| Formula | Symmetry | System | Theory | Remark | Result | lab value |
|---|---|---|---|---|---|---|
| FeGaAlRhO6 | P3m1 | - | r²SCAN+U | - | magnetic moment per atom 0.0 μB/atom | - |
| CsHgBr₃ | R3̄c | - | r²SCAN+rVV10 | - | theoretical density 5.57 g/cm³; decomposition energy (negative if stable) 15 meV atom⁻¹; energy of cohesion 2.36 eV per atom; density of states at the Fermi energy 0.14 per eV per atom | - |
| ZrMoO3 | P-1 | - | the learned potential PET-MAD, at its own relaxed structure and not DFT's | - | MLIP-relaxed volume 12.46 Å3/atom; MLFF-predicted E_form after MLFF relaxation -2.793 eV per atom; energy relative to competing phases from a machine-learning potential at its own optimized geometries 94 meV atom⁻¹ | - |
| CsCeCl₃ | Pnma | - | r²SCAN+U | - | energy gain of the most stable altermagnetic configuration over the lowest non-altermagnetic one -39.8 meV per magnetic atom | - |
| YGa₄N₅ | Cmc2₁ | - | DFT (r2SCAN) | - | magnetic moment per atom 0.0 μB/atom | - |
| RuCuZn2 | Fm-3m | - | DFT (r2SCAN) | - | shear modulus G 62 GPa | - |
| Ti2NbO5 | Pmn21 | - | r²SCAN+U | - | magnetic moment per atom 0.0 μB/atom | - |
| CeReCl7 | P42/mmc | - | hybrid DFT (HSE06) | - | calculated E_g 1.0 eV | - |
| RaBiO3 | R3 | - | hybrid DFT (HSE06) | - | calculated E_g 2.7 eV | - |
| GaSiSb | I4₁md | - | r²SCAN+rVV10 | - | E_f 0.0 eV per atom | - |
| RuN₂O₇ | P2/m | no spin | r²SCAN+rVV10 | - | calculated minimum direct energy gap 0.14 eV | - |
| TcO2 | P42/mnm | (110) surface | DFT (r2SCAN) | - | γ_surf 1.4 J m⁻² | - |
| Cu₂RhIrRe₂S₈ (011̄) surface | P1̄ | - | DFT (r2SCAN) | - | γ_surf 0.5 J m⁻² | - |
| NbCr₂GaC₂ (101̄2) surface | P6₃/mmc | - | DFT (r2SCAN) | - | γ_surf 2.1 J m⁻² | - |
| Ti2RuCu2 | I4/mmm | - | DFT-LDA | - | shear modulus G 82 GPa; Young's modulus (Y) 218 GPa | - |
| BaBi₃ | C2/m | - | a learned potential, on a structure that the potential relaxed and DFT didn't | - | equilibrium volume V_0 from ML force field relaxation only (no DFT relaxation) 36.50 Å3/atom; energy of formation ΔE_f from a machine-learned interatomic potential at the geometry optimized with that potential rather than DFT -0.579 eV per atom; MLP-predicted formation energy with respect to competing phases for a structure relaxed by the MLP only, without DFT 21 meV atom⁻¹ | - |
| LiFe₃Co₃P₄ | P6̄m2 | - | DFT (r2SCAN) | - | volume 11 Å3/atom | - |
| FeOsO4 | P21212 | couplings: orders-hse06, transition: Néel, kelvin: 300 | HSE06 fit to orders, Monte Carlo | classical, and 1200 K with the quantum factor | T_N from exchange constants fitted to HSE06 energies of spin configurations 768 K | - |
| CuAuSeO₄ | Imma | - | r²SCAN+rVV10 | - | magnetic moment per atom 0.0 μB/atom | - |
| Ba₃La₂Sb₄ | Pnma | - | DFT (r2SCAN) | - | E_f -1.4 eV per atom | - |
| Zn₂SiO₄-II (101) surface | - | - | DFT (PBEsol) | - | γ_surf 1.0 J m⁻² | - |
| Hf₂Fe₂Be₁₅ | R3̄m | - | DFT (r2SCAN) | - | theoretical density 5.51 g/cm³; decomposition energy (negative if stable) 37 meV atom⁻¹; energy of cohesion 4.37 eV per atom; density of states at the Fermi energy 0.29 per eV per atom | - |
| ZnMnSe2 | Pmn21 | - | r²SCAN+rVV10 | - | theoretical density 4.91 g/cm³; decomposition energy (negative if stable) 23 meV atom⁻¹; energy of cohesion 3.49 eV per atom | Zn0.5Mn0.5Se (alloy, wurtzite, P63mc): density 4.7869 g/cm³ (X-ray density, X-ray diffraction) |
| AgCrVO₄ | P1̄ | - | r²SCAN+U | - | largest site-resolved magnetic moment 2.43 Bohr magnetons; saturation magnetic polarisation J_s 0.30 T; energy advantage of parallel spin alignment over the best alternative arrangement -6 meV per magnetic atom | - |